When a Cl atom (in Cl4Nb; bonded to Nb, and to Rh of the surface; one of 3 alike) of reacted NbCl5 (split into Cl4Nb (on Rh) and Cl (on Rh)) on clean Rh(111) (surface coverage 1.01 nm⁻²) is calculated with RPBE ΔSCF on r²SCAN+rVV10 geometries (remark: its lab check passed, but had no case like this; other products may be lower), the E_B(Cl 2p3/2) (E_F = 0, calibrated to one experimental line) is 198.50 eV.

We ran hybrid DFT (HSE06) on monoclinic ZrO2, space group P21/c, doped with samarium (18.8% of cation sites) and containing 4.69% compensating oxygen vacancies (fully relaxed, single Zr26Sm6O61 SQS) (remark: not checked against measurements) and found that its average high-frequency dielectric constant ε_∞ is 4.34.

We ran r²SCAN + T-matrix and Boltzmann transport on an As-on-N substitution (As_N) in beta-silicon nitride (neutral arsenic relaxed away from the 6h nitrogen position, 1×10²⁰ defects per cm³, mean over crystal directions) (remark: this method missed its lab check; may not be converged in the phonon mesh; this method makes the pure crystal's conductivity far too high) and found that its κ_L (300 K, boundary MFP 20 nm) is 17.3 W/m·K, its κ_L (300 K, boundary MFP 100 nm) is 30.9 W/m·K and its κ_L (300 K, boundary MFP 1000 nm) is 47.3 W/m·K.

When regular zinc-oxygen bond near the interface of amorphous Al2O3 on amorphous InGaZn4O7 (0.2 Å into the amorphous Al2O3 from interface 1, total charge 0, reaction: Zn-O + H2O → Zn-OH + H-O) is calculated with DFT (r2SCAN) (remark: one path at one site in one model; only H's modes are counted; not checked against measurements), the forward-barrier shift from zero-point motion with hydrogen is -0.022 eV, the ZPE(TS) − ZPE(initial state), D isotope is -0.016 eV, the change in reverse barrier height due to zero-point energy, H case is -0.038 eV, the ΔZPE of the reverse barrier with deuterium is -0.027 eV, the reaction ZPE change, products minus reactants, with ¹H is 0.016 eV and the zero-point energy contribution to ΔE of reaction, with deuterium is 0.011 eV.

When an O atom (neighbours Ga at 1.84 Å (which has 4 O), In at 2.08 Å (5 O), In at 2.23 Å (6 O); 3.3 Å from the defect) at an O vacancy holding one H (charge 0; as H on metal; the missing O was bonded to 2 In, 1 Ga and 1 Zn; nearest metals Zn at 1.9 Å, Ga at 2.0 Å, In at 2.1 Å, In at 2.2 Å and Ga at 3.7 Å) in amorphous multicomponent oxide with In, Ga and Zn cations in a mole ratio of 3:1:2 is calculated with DFT (r2SCAN) (remark: not checked against measurements; a learned potential made the glass; it may ionize in a larger cell; this form is never the stable one in HSE06), the ¹⁷O isotropic hyperfine coupling constant is -51.7 MHz, the smallest-magnitude principal component of the oxygen-17 hyperfine interaction is -45.8 MHz, the principal ¹⁷O hyperfine coupling constant of intermediate magnitude is -46.1 MHz and the ¹⁷O hyperfine coupling A_zz (largest-magnitude principal value) is -63.3 MHz.

When a Zn-on-Ti substitution (Zn_Ti) in rutile (titanium dioxide) (charge 0, atom: O with 1 O at 1.48 Å and 2 Ti at 1.98 to 2.13 Å, 2.9 Å from the defect) is calculated with HSE06 ΔSCF on r²SCAN geometries (remark: such values missed their lab check), the O 1s core-electron binding energy shift (ΔCEBE) relative to the pristine lattice is 2.43 eV.

When a Zn atom (bonded to 3 O; 3.16 Å from the defect) at an O vacancy holding one H (charge -1; as H on metal; the missing O was bonded to 3 In and 1 Zn; nearest metals Zn at 1.5 Å, Zn at 1.7 Å, Zn at 1.8 Å, Zn at 2.4 Å and Zn at 3.2 Å) in non-crystalline InGaZnO4 is calculated with HSE06 on r²SCAN geometries (remark: such values missed their lab check; a learned potential made the glass; metals trap two of the electrons, and in HSE06 such forms are almost never as stable as charge +1; includes a lasting rearrangement of the glass), the ⁶⁷Zn NMR quadrupolar coupling parameter C_Q is 51.1 MHz.

We ran rev-vdW-DF2 on decomposition of adsorbed CoH(PF2)(PF3) to adsorbed CoH(PF2) and adsorbed PF3 on Al/Co-terminated CoAl(110) (remark: an earlier saddle may be higher) and found that its Co-F separation at the saddle point for the dissociating bond is 4.48 Å, its magnitude of the imaginary vibrational wavenumber at the saddle point, slab kept rigid is 92 cm⁻¹, its Q_ads^TS (Bader, net) is -1.43 e and its change in forward activation energy on including zero-point energy is -0.04 eV.

When Mo(CO)6 adsorbed on a full inhibitor layer of methanesulfonic acid (bound by MeSO3H + OH* → CH3SO3* + H2O; 3.4 per nm²), less one molecule per cell, on amorphous SiO2 with 4.1×10¹⁴ OH/cm² (in-plane cell area 1.45 nm²) is calculated with transition-state theory on ωB97M-V//r²SCAN+rVV10 (remark: not checked against measurements; one patch of a glass that a learned potential made; the slab has a lower form; with estimated vibrations), the Arrhenius activation energy E_a,des for desorption of the intact molecule, T = 250 °C is 0.80 eV, the log10(k_des/s⁻¹) for molecular desorption at 150 °C is 6.9, the log10(k_des/s⁻¹) for molecular desorption at 250 °C is 8.8 and the log10(k_des/s⁻¹) for molecular desorption at 350 °C is 10.0.

When a Ga atom (bonded to 5 O; 3.73 Å from the defect) at an O vacancy holding one H (charge -1; as H on metal; the missing O was bonded to 3 Ga; nearest metals Ga at 1.6 Å, Ga at 1.6 Å, Ga at 2.1 Å, Ga at 3.3 Å and Ga at 3.4 Å) in non-crystalline Ga2O3 is calculated with DFT (r2SCAN) (remark: not checked against measurements; a learned potential made the glass; metals trap two of the electrons, and in HSE06 such forms are almost never as stable as charge +1; without the cell's charged background, about 0.2 eV higher per unit of positive charge; with the core hole its sign may differ), the initial-state Ga 1s core-level binding energy shift relative to the Ga average in the defect-free film is -0.34 eV and the ΔE_B(Ga 1s, initial state) with respect to the same site in the defect-free cell is 0.01 eV.

When gaseous GeH2(PMe3)⁻ (doublet, in loosely held pieces, anion of: dihydrido(trimethylphosphine)germanium) is calculated with ωB97X-D3(BJ) (remark: the ion is at best metastable), the ZPE correction is 3.395 eV.

When the water-only wet etch step on an oxidized Zr nitride surface (cluster Zr(OH)3-NH2, Zr-N bond hydrolyzed) (hydrolysis in pure water, 3 additional explicit water molecules) is calculated with PBE0-D3(BJ)/SMD//B3LYP-D4 (remark: this method missed its lab check; includes the metal's uptake of water; the metal may hold too few waters), the Gibbs free energy of association of the separated reactants into the reactant complex at 25 °C is -88.7 kJ mol⁻¹, the free energy barrier to Zr–N bond breaking measured from the isolated reactants at 25 °C is -45.6 kJ mol⁻¹ and the ΔG(separated reactants → product complex) at 25 °C is -74.4 kJ mol⁻¹.